With PBEsol at r²SCAN's lattice, we obtain for the O-O pair (O_i–O_i) in bixbyite In2O3 (charge 0, C1 symmetry, local vibrational mode: the 2nd highest of 2, mainly a stretch of O-O) (remark: its lab check passed, but had no case like this) a harmonic wavenumber of 910 cm-1.
With transition-state theory on HSE06-D3(BJ)//r²SCAN+rVV10, we obtain for the reaction O-H* + Ru(EtCp)2 → O-Ru(EtCp)* + EtCpH (Ru(EtCp)2 = bis(ethylcyclopentadienyl)ruthenium) at a full inhibitor layer of (diethylamino)trimethylsilane (bound by SiMe3(NEt2) + H* → SiC3H9* + C4H11N; 2.8 per nm²) on amorphous SiO2 with 4.1 OH per 100 Å² of surface (supercell area 1.45 nm², p_gas = 10 Pa) (remark: not checked against measurements; from a constrained structure, not a true saddle; one patch of a glass that a learned potential made; the slab has a lower form; with estimated vibrations) a log10 of the rate constant of the reaction from the adsorbed state in s⁻¹ (250 °C) of -45.4.
With rev-vdW-DF2, we obtain for BH2 on F/Ir(111) at an F precoverage of 7.8 atoms/nm² (slab area 1.03 × 10⁻¹⁴ cm² per cell) a shortest bond from adsorbate B to surface Ir of 2.06 Å, a shortest bond from adsorbate H to surface Ir of 1.80 Å and a longest B-H bond length within the adsorbate of 1.36 Å.
Calculations on a Zn atom (neighbours O at 1.98, 2.01 and 2.02 Å; H at 1.69 Å; nearest metal Zn at 2.79 Å; 1.68 Å from the defect) at an O vacancy holding one H (charge -1; as H on metal; the missing O was bonded to 4 Zn; nearest metals Zn at 1.8 Å, Zn at 1.9 Å, Zn at 2.1 Å, Zn at 2.7 Å and Zn at 3.1 Å) in a-InZnO (In:Zn = 1:5) with LAK ΔSCF on r²SCAN geometries (remark: not checked against measurements; a learned potential made the glass; it may ionize in a larger cell; metals trap two of the electrons, and in HSE06 such forms are almost never as stable as charge +1; without the cell's charged background, about 0.2 eV higher per unit of positive charge) yield a core-level Zn 2p binding-energy shift (relative to its element's mean in the defect-free film) of 0.67 eV.
Calculations on Co migration by the vacancy mechanism in TaSi2 (space group P6222) (on Ta's site, paired with a vacancy of Ta, rich limits set by the pure elements or spontaneous vacancies, ignoring other compounds) with optB86b-vdW on r²SCAN geometries (remark: the same calculation in r2SCAN missed its lab check; an upper bound; a lower path may be missing; diffusion in real samples may be far faster) yield an activation energy of diffusion with equilibrium vacancies (Ta-rich) of 7.97 eV and an activation energy of diffusion with equilibrium vacancies (Si-rich) of 6.61 eV.
Calculations on a Hf atom (bonded to 5 O at 1.92 to 2.14 Å; 4.0 Å into the amorphous HfO2 from the interface) in a stack of amorphous HfO2/amorphous In3GaZn2O8 heterostructure with HSE06 (remark: one small model of the interface) yield an intrinsic-atomic-orbital (IAO) charge of Hf (ground state) of 1.54 e.
Calculations on Cr replacing Ga (Cr_Ga) in ZnGaInO4 (space group No. 10) (Ga and Zn ordered in rows, charge +1, spin 1, about Cs symmetry, nucleus: Zn with 4 O at 1.96 to 2.01 Å, 3.23 Å from the atom with the most spin, mean of 2 alike) with PBEsol on HSE06 geometries (remark: the isotropic part lacks core polarization) yield an isotropic ⁶⁷Zn hyperfine coupling a of 4.95 MHz and an axial ⁶⁷Zn hyperfine coupling b (A∥ = a + 2b) of 0.22 MHz.
With LAK on r²SCAN geometries, we obtain for an O atom (bonded to 1 Ga and 3 Zn; 3.76 Å from the defect) at interstitial H (charge +1; as a hydroxyl; nearest metals Ga at 2.4 Å, Zn at 2.6 Å, Zn at 2.7 Å, Zn at 2.8 Å and Ga at 3.2 Å) in a-In–Ga–Zn–O with cation ratio In:Ga:Zn = 1:3:6 (remark: such values missed their lab check; a learned potential made the glass; the sign means little, as η is near 1) a quadrupole coupling C_Q of ¹⁷O of 3.08 MHz.
With r²SCAN-D4/SMD//B3LYP-D4, we obtain for the NH3-facilitated splitting of the Si–N linkage of Si(NH2)3-N(SiH3)2 (a molecular model of silicon nitride) by water in aqueous media (3 extra explicit H2O, [etchant] = 1 M, associative pathway) (remark: this method missed its lab check) a Gibbs energy of the fourth transition state relative to the separated reactants (H transfer, 25 °C) of 38.9 kJ/mol, a Gibbs energy of the fourth intermediate relative to the separated reactants (adduct, 25 °C) of 36.7 kJ/mol, a Gibbs energy of the fifth transition state relative to the separated reactants (Si-N breaks, 25 °C) of 38.3 kJ/mol and a Gibbs energy of the product complex relative to the separated reactants (25 °C) of -44.1 kJ/mol.
With r²SCAN-D4//ωB97X-D3(BJ), we obtain for the gas-phase dissociative ionization e⁻ + MoCl2(NCMe)2 → MoCl(NCMe)2 + Cl⁺ + 2 e⁻ (NCMe: acetonitrile) (remark: not checked against measurements) a thermochemical threshold energy at 0 K of 17.58 eV.
With r²SCAN+rVV10, we obtain for a surface O atom (bonded to H and 2 Hf; donating an H bond to Cl; 0.1 Å above the adsorbate-free surface's top heavy atom) beside reacted HCl (split into Cl (on Hf) and H (on O)) on clean m-HfO2(001) (adsorbed at a surface density of 0.95 × 10¹⁴ per cm²) (remark: the surface is metastable, as it has a lower form; other products may be lower) a bond length O-H of 0.97 Å, a shortest bond length O-Hf of 2.08 Å, a longest bond length O-Hf of 2.17 Å and a hydrogen-bond length from H to its acceptor (donated to Cl) of 2.40 Å.
Calculations on the reaction O-H* + Ru(tmm)(CO)3 → O-Ru(CO)3(tmm·H)* (Ru(tmm)(CO)3 = tricarbonyl(trimethylenemethane)ruthenium) at a full inhibitor layer of aniline (bound by aniline + OH* → C6H6N* + H2O; 4.5 per nm²), less one molecule per cell, on amorphous Al2O3 with 7.2 OH per 100 Å² of surface (supercell area 1.11 nm², p_gas = 10 Pa) with transition-state theory on optB88-vdW//r²SCAN+rVV10 (remark: not checked against measurements; a surface atom is drawn up, over an unknown barrier; from a constrained structure, not a true saddle; one patch of a glass that a learned potential made; the slab has a lower form; with estimated vibrations) yield a log10 of the rate constant of the reaction from the adsorbed state in s⁻¹ (250 °C) of -22.2.
Calculations on the aqueous cleavage of the Si-O bond of Si(OH)3-OSn(OH)3 (a cluster model of a silicate of Sn) by HF (3 further explicit waters, etchant at 1 mol/L, an alternative to the lowest path found, associative path) with ωB97M-V/SMD//B3LYP-D4 (remark: this method missed its lab check; the metal has fewer neighbors than in many solids, so may react far more easily than its film; the metal may hold too few waters; forms with a further bridge, which can be much lower, were left out) yield a Gibbs energy barrier at 25 °C (largest rise from the reactants or any minimum reached first) of 64.0 kJ/mol.
With rev-vdW-DF2, we obtain for surface-bound MoOBr2 on silicon-terminated Mo3Si(110) a shortest bond from adsorbate Mo to surface Si of 2.41 Å, a shortest bond from adsorbate Mo to surface Mo of 2.71 Å, a shortest bond from adsorbate Br to surface Si of 2.77 Å, a shortest bond from adsorbate Br to surface Mo of 2.82 Å, a shortest bond from adsorbate O to surface Si of 1.74 Å and a shortest bond from adsorbate O to surface Mo of 2.18 Å.
Calculations on a Cl atom (bonded to Hf, and to Mg of the surface; one of 4 alike) of intact adsorbed HfCl4 on clean MgO(100) slab (adsorbed at a surface density of 0.71 × 10¹⁴ per cm²) with HSE06 ΔSCF on r²SCAN+rVV10 geometries (remark: its lab check passed, but had no case like this; a bond of the surface opens) yield a core-level Cl 2p3/2 binding energy (from the vacuum level of the adsorbate-free surface, calibrated to one measured line) of 203.49 eV.
Calculations on the reaction O-H* + Hf(NMe2)4 → O-Hf(NMe2)3* + HNMe2 (Hf(NMe2)4 = tetrakis(dimethylamido)hafnium) at a full inhibitor layer of aniline (bound by aniline + OH* → C6H6N* + H2O; 2.7 per nm²) on a-MoO3 with 4.1 OH/nm² (Mo native oxide model) (supercell area 1.46 nm², p_gas = 10 Pa) with transition-state theory on rev-vdW-DF2//r²SCAN+rVV10 (remark: not checked against measurements; a structure isn't fully relaxed; from a constrained structure, not a true saddle; its electronic state is in doubt; one patch of a glass that a learned potential made; with estimated vibrations) yield a log10 of the net rate per site in s⁻¹, ignoring competing reactions (150 °C) of -1.8, a log10 of the net rate per site in s⁻¹, ignoring competing reactions (250 °C) of -1.9 and a log10 of the net rate per site in s⁻¹, ignoring competing reactions (350 °C) of -2.1.
With PBEsol (partly with r²SCAN force constants) + T-matrix and Boltzmann transport, we obtain for Zn at an interstitial site (Zn_i) in wurtzite AlN (charge state +2, free-carrier scattering neglected, defect concentration 1 × 10²⁰ cm⁻³, directionally averaged) (remark: the same calculation in r2SCAN missed its lab check on dopants that give free carriers; the defect's scattering is probably a little low) a lattice thermal conductivity at 300 K (free paths limited by boundaries to 20 nm) of 25.0 W/(m K), a lattice thermal conductivity at 300 K (free paths limited by boundaries to 100 nm) of 47.3 W/(m K) and a lattice thermal conductivity at 300 K (free paths limited by boundaries to 1000 nm) of 71.1 W/(m K).
Calculations on oxygen vacancy near the a-HfO2/a-InGaZn4O7 interface (site with 1 Ga and 2 Zn neighbors in amorphous InGaZn4O7, 4.0 Å away from interface 2) with HISS (remark: one site in one model; includes a wider rearrangement of the stack; not converged with the cell's size; a lower structure may be missing; the same calculation in HSE06 missed its lab check) yield an effective correlation energy U (charge +1) of -1.10 eV.
With HSE06 on r²SCAN geometries, we obtain for an In atom (bonded to 5 O; to 6 O without the defect; 2.44 Å from the defect) at interstitial H (charge -1; as a hydroxyl; nearest metals In at 2.4 Å, In at 2.7 Å, In at 2.7 Å, In at 2.7 Å and In at 2.8 Å) in a-InZnO (In:Zn = 5:1) (remark: such values missed their lab check, which had only other elements; a learned potential made the glass; it may ionize in a larger cell; metals trap two of the electrons, and in HSE06 such forms are almost never as stable as charge +1) a quadrupole coupling C_Q of ¹¹⁵In of -288 MHz.
Calculations on a Te atom (bonded to 2 C) of gaseous bis(tert-butyl)tellurium (Te(tBu)2) (isolated gas-phase molecule) with RPBE ΔSCF on r²SCAN+rVV10 geometries (remark: its lab check passed, but lacked some of these elements; its calibration, in a metal, may not carry over) yield a core-level Te 3d5/2 binding energy (from the vacuum level, calibrated to one measured line) of 578.58 eV.
With HSE06 on r²SCAN geometries, we obtain for an O atom (bonded to 4 Zn; 3.67 Å from the defect) at an O vacancy (charge +2; the missing O was bonded to 1 Ga and 2 Zn; nearest metals Zn at 2.3 Å, Zn at 2.6 Å, Zn at 2.7 Å, Zn at 2.7 Å and Ga at 3.1 Å) in a-GaZnO (Ga:Zn = 1:5) (remark: such values missed their lab check; a learned potential made the glass; includes a lasting rearrangement of the glass) a quadrupole coupling C_Q of ¹⁷O of 2.26 MHz.
With HSE06, we obtain for a vacant Zn site (Va_Zn) in wurtzite ZnO (space group No. 186) (charge +1, spin 3/2, about C3v symmetry, nucleus: O with 3 Zn at 2.00 to 2.01 Å, with the most spin, mean of 3 alike) a principal ¹⁷O hyperfine value (smallest in size) of 23.5 MHz, a principal ¹⁷O hyperfine value (middle in size) of 23.5 MHz, a principal ¹⁷O hyperfine value (largest in size) of -100 MHz and a core-polarization part of the isotropic ¹⁷O hyperfine coupling of 35.6 MHz.
With r²SCAN+rVV10//rev-vdW-DF2, we obtain for the reaction CH2CHCHCH2* → CH2CHCCH2* + H* on Rh(211) (remark: not checked against measurements; the slab's lower magnetic state isn't used) a reaction energy (each species adsorbed separately) of 0.45 eV.
With transition-state theory on r²SCAN+rVV10, we obtain for the reaction Si2H6(g) → SiH3* + SiH3* (dissociative adsorption; the two halves go to the two atoms of one dimer) at whichever two nearby dimer atoms give the lowest path (bare Si and bare Si) on biaxially strained (+1.5%) clean Si(001)-(2×1) (slab model with a 2.44 nm² lateral cell) (remark: this method missed its lab check on barriers; a lower path may exist) a log10 of the rate of crossing the barrier in s⁻¹ (from the gas at 1 Torr, per free site, 400 °C) of 1.2, a log10 of the rate of crossing the barrier in s⁻¹ (from the gas at 1 Torr, per free site, 600 °C) of 1.4, a log10 of the rate of crossing the barrier in s⁻¹ (from the gas at 1 Torr, per free site, 800 °C) of 1.6, a log10 of the rate of crossing the barrier in s⁻¹ (from the gas at 1 Torr, per free site, 1000 °C) of 1.7, a log10 of the rate constant of crossing the barrier in s⁻¹ (from the adsorbed state, 400 °C) of 8.3 and a log10 of the rate constant of crossing the barrier in s⁻¹ (from the adsorbed state, 600 °C) of 9.3.